Computed values

DyBiTe3 (space group R3m) by the study of doping limits (r²SCAN+rVV10, against HSE06's band edges) -> n-type dopability limit below the conduction-band minimum (CBM) 0.44 eV, p-type doping limit relative to the valence band maximum -0.03 eV
Co8Rh15WS32 (space group R-3m) by HSE06 -> calculated energy gap 0.55 eV
Nb2Ir6B (space group Fm-3m), (111) surface by RPBE -> DFT-RPBE CO adsorption energy -1.419 eV
ZrNiAu (space group Pnma), neutral vacancy on the Zr sublattice, Zr-rich chemical potentials by r2SCAN -> ΔE_f 3.35 eV
Zr3Rh4Ga8 (space group Fm-3m), (111)-oriented surface, slab: large by r2SCAN -> hydrogen adsorption energy calculated with the r²SCAN functional -1.17 eV, r²SCAN adsorption energy of OH -2.411 eV, r²SCAN adsorption energy difference ΔE_H − ΔE_OH 1.24 eV
Cu2GeSe2S (space group Cc), temperature: 300, doping: 20 by r²SCAN with spin-orbit coupling -> n-type conductivity mass at 300 K and a doping level of 10²⁰ cm⁻³ 0.37 mₑ, maximum n-type power factor at 300 K (τ = 10 fs) 1.0 μW/(cm K²), doping-optimised n-type power factor along the most favourable axis at 300 K for a 10 fs scattering time 1.2 μW/(cm K²), inertial (conductivity) effective mass at 300 K with 10²⁰ holes/cm³ 0.56 mₑ, (S²σ)_max for hole doping (CRTA, τ = 10 fs, T = 300 K) 11.0 μW/(cm K²), peak thermoelectric power factor (PF) for holes along the most favourable axis at 300 K with a constant relaxation time of 10 fs 23.7 μW/(cm K²)
In2Te (space group P-3m1) by r²SCAN+rVV10 -> theoretical density 6.53 g/cc, energy relative to competing phases 23 meV/atom, atomisation energy per atom 2.85 eV atom⁻¹, DOS(E_F) 0.32 per eV per atom; vs observed: In2Te (phase not stated): density 6.47 g/cm³
Ti6Ge5 (space group Ibam) by r2SCAN -> formation energy E_f of the most favorable swap defect between two different elements 3.64 eV
K3BiTe3 (space group P213), (111) surface by r²SCAN+rVV10 -> IE (semilocal DFT) 3.96 eV, χ (semilocal DFT) 2.20 eV
LiSn4Se5 (space group I4/m), (110)-oriented surface by r²SCAN+rVV10 -> surface energy γ 0.39 J/m2
FeCo6Al5 (space group Cmmm) by r2SCAN -> theoretical density 6.62 g/cc, energy relative to competing phases 31 meV/atom, atomisation energy per atom 4.70 eV atom⁻¹, DOS(E_F) 0.31 per eV per atom
Zr3Cu4Ge2 (space group P-62m) by RPBE (remark: −1.60 eV on another face) -> E_ads(N) from RPBE -2.13 eV
iron monoaluminide (space group P4/mmm), (110)-oriented surface by the study of adsorption in BEEF-vdW (on RPBE's structures) -> Bayesian error estimate σ for the adsorption energy of oxygen (BEEF-vdW) 0.37 eV, Bayesian error estimate σ for the adsorption energy of nitrogen (BEEF-vdW) 0.33 eV, spread of the difference between the N* and O* binding energies across the BEEF-vdW ensemble 0.38 eV
RbMo3Te3 (space group P6_3/m) by r²SCAN+rVV10 -> E_form -0.59 eV atom⁻¹
Mg2IrAg (space group P4/mmm) by r²SCAN+rVV10 -> E_form -0.28 eV atom⁻¹
VNi6Ge (space group P4/mmm), (113) surface, no spin by r2SCAN -> work function 4.86 eV
Sb3AsS6 (space group Pmc2_1) by G₀W₀@r²SCAN -> calculated G₀W₀ gap 1.49 eV
ZrSnO4 (space group Cmmm), (100)-oriented surface by r2SCAN -> surface energy γ 1.15 J/m2
A15 Nb3Si (space group Pm-3n), (211) surface by RPBE -> E_ads(O) from RPBE -2.518 eV
Ta3C2 (space group P-3m1), (01-17)-oriented surface by RPBE -> E_ads(H) from RPBE -1.103 eV
Sc2VPd9 (space group P4/mmm) by r2SCAN -> elastic shear modulus 74 GPa, elastic modulus (E) 194 GPa
Ba4SnRu3O12 (space group R-3m) by r2SCAN (remark: the magnetic order is undecided) -> maximum local moment m_max 1.14 μB, saturation magnetization 0.00 T
Co19Si8B4 (space group C2), anion: Si by r2SCAN -> ΔE_rxn for hydrolytic decomposition yielding SiH4 -0.75 eV per H₂O
Mg2Pt3In (space group P4/mmm) by r²SCAN+rVV10 (remark: with most of the surface rearranged) -> Wulff-averaged surface energy 1.371 J/m2, percentage area of the main crystallographic form in the equilibrium habit 71 %, equilibrium crystal shape (ECS) flatness 1.13, elongation of the equilibrium crystal habit 1, sphericity of the Wulff shape 0.92, formation energy of a 5 nm nanoparticle -0.568 eV atom⁻¹